With PBE+D3(BJ), we obtain for a sheet of BiSbTe₃ (space group #160) (1L) an E_vac − E_VBM of 5.05 eV.